First-principles data

| crystal | space group | case | functional | remark | defect formation energy [eV] |
|---|---|---|---|---|---|
| tetragonal Y$_{3}$Pt$_{12}$Sn | #123 | neutral interstitial O atom, pure-element reservoirs, 32-atom supercell | DFT-LDA | doubtful: it includes the strain energy of another functional's geometry | -0.46 |
| CaPtP | Pmc21 | neutral Pt vacancy (site 1 of 2), 24-atom cell, from the pure elements | DFT (PBEsol) | - | 2.48 |
| TiVN | P3m1 | neutral N vacancy, 27-atom cell, from the pure elements | SevenNet-0 (machine-learned potential) | - | 3.87 |
| In3Al5P6Sb2 | Cm | neutral In vacancy (site 1 of 3), 48-atom cell, from the pure elements | WC | doubtful: it includes the strain energy of another functional's geometry | 2.83 |
| tetragonal Co$_{3}$Pd | #123 | neutral Pd vacancy, 32-atom supercell, Co-rich conditions | DFT (r2SCAN) | - | 1.48 |
| tetragonal Cs$_{2}$NaNbOF$_{5}$ | #107 | neutral Na interstitial, pure-element reservoirs, 30-atom supercell | r2SCAN+SOC | doubtful: it includes the strain energy of another functional's geometry | 1.66 |
| tetragonal GaAlN$_{2}$ | #129 | neutral interstitial H atom, pure-element reservoirs, 32-atom supercell | r2SCAN+D3(BJ)-ATM | - | 3.53 |
| tetragonal MgIn$_{2}$Se$_{4}$ | #111 | neutral interstitial Cu atom, pure-element reservoirs, 28-atom supercell | DFT-LDA | doubtful: it includes the strain energy of another functional's geometry | 0.79 |
| trigonal MgBeZnTe$_{3}$ | #156 | neutral Be on the Zn site, pure-element reservoirs, 24-atom supercell | PBEsol+D4+SOC | - | 0.11 |
| rhombohedral KLaIn$_{2}$Cl$_{6}$ | #146 | neutral interstitial H atom, pure-element reservoirs, 30-atom supercell | r2SCAN+rVV10 | doubtful: it includes the strain energy of another functional's geometry | 1.42 |
| TeSe2 | C2 | neutral Li interstitial, 24-atom cell, Te-rich | r2SCAN+rVV10 | doubtful: it includes the strain energy of another functional's geometry | -0.78 |
| trigonal Hf$_{3}$Ti$_{3}$Ge$_{2}$Si | #157 | neutral Hf on the Ti site, pure-element reservoirs, 27-atom supercell | DFT (PBEsol) | - | 0.40 |
| tetragonal Mg$_{2}$FeO$_{4}$ | #141 | neutral Fe vacancy, pure-element reservoirs, 28-atom supercell | hybrid DFT (HSE06) | doubtful: it includes the strain energy of another functional's geometry | 9.40 |
| SrPd3Au2 | P6/mmm | neutral Sr interstitial, 36-atom cell, from the pure elements | hybrid DFT (HSE06) | doubtful: it includes the strain energy of another functional's geometry | -0.20 |
| trigonal SnGeSSe$_{3}$ | #156 | neutral S on the Sn site (next to 3 S and 3 Se), pure-element reservoirs, 36-atom supercell | DFT-LDA | doubtful: it includes the strain energy of another functional's geometry | 1.81 |
| orthorhombic TiTaW$_{14}$ | #65 | neutral W vacancy (site 5 of 6), pure-element reservoirs, 32-atom supercell | DFT (PBEsol) | - | 4.54 |
| hexagonal Zr$_{4}$InGeN$_{2}$ | #187 | neutral N vacancy, pure-element reservoirs, 32-atom supercell | DFT (PBEsol) | - | 4.51 |
| hexagonal Nb$_{2}$GaN | #194 | neutral interstitial B atom, pure-element reservoirs, 32-atom supercell | DFT (PBEsol) | - | 0.87 |
| Cd2HgTe3 | Cm | neutral Cd vacancy (site 2 of 4), 36-atom cell, from the pure elements | r2SCAN+SOC | doubtful: it includes the strain energy of another functional's geometry | 2.37 |
| rhombohedral Zr$_{3}$TaTe$_{8}$ | #166 | neutral Zr vacancy, pure-element reservoirs, 24-atom supercell | optB88-vdW | doubtful: it includes the strain energy of another functional's geometry | 4.03 |
| tetragonal La$_{2}$Ni$_{4}$AuSb$_{3}$ | #115 | neutral Sb interstitial, pure-element reservoirs, 30-atom supercell | DFT (PBEsol) | - | 2.22 |
| trigonal Ti$_{3}$Ta$_{2}$NbRu$_{6}$ | #164 | neutral Ta on the Ru site (next to 4 Ta and 4 Ti), pure-element reservoirs, 36-atom supercell | PET-OMat-S (machine-learned potential) | - | 0.36 |
| Zn5SSe2Te2 | Cm | neutral Te interstitial, 30-atom cell, from the pure elements | hybrid DFT (HSE06) | doubtful: it includes the strain energy of another functional's geometry | 2.84 |
| BaPd2GeAs | I4/mmm | neutral Ge-on-As antisite, 30-atom cell, from the pure elements | r2SCAN+rVV10 | - | 0.57 |
| monoclinic SnGe$_{3}$Te$_{4}$ | #6 | neutral Ge vacancy (site 3 of 3), pure-element reservoirs, 32-atom supercell | DFT-LDA | doubtful: it includes the strain energy of another functional's geometry | 0.64 |
| monoclinic Sn$_{3}$Ge$_{13}$ | #8 | neutral Sn vacancy (site 3 of 3), 48-atom supercell, Sn-rich conditions | DFT (PBEsol) | doubtful: a label or description may not fit the structure that was computed | 1.16 |
| trigonal TiTa$_{3}$Nb$_{2}$C$_{3}$ | #156 | neutral Nb on the Ta site (site 3 of 3), pure-element reservoirs, 36-atom supercell | DFT-LDA | doubtful: it includes the strain energy of another functional's geometry | 0.08 |
| tetragonal Zn$_{6}$S$_{2}$Se$_{3}$Te | #115 | neutral Te on the Se site (site 1 of 2), pure-element reservoirs, 24-atom supercell | DFT (r2SCAN) | - | 0.76 |
| monoclinic La$_{4}$CSe$_{3}$ | #13 | neutral Se vacancy (site 3 of 3), pure-element reservoirs, 32-atom supercell | DFT (r2SCAN) | - | 4.99 |
| tetragonal Ca$_{6}$AuAg | #139 | neutral interstitial H atom, pure-element reservoirs, 32-atom supercell | DFT-LDA | doubtful: it includes the strain energy of another functional's geometry | -1.02 |
| rhombohedral Ag$_{2}$Al$_{3}$ | #166 | neutral interstitial Xe atom, 35-atom supercell, Al-rich conditions | DFT (PBEsol) | - | 7.80 |
| tetragonal CaRh$_{2}$Ge$_{2}$ | #139 | neutral Ca vacancy, pure-element reservoirs, 25-atom supercell | DFT (r2SCAN) | - | 3.33 |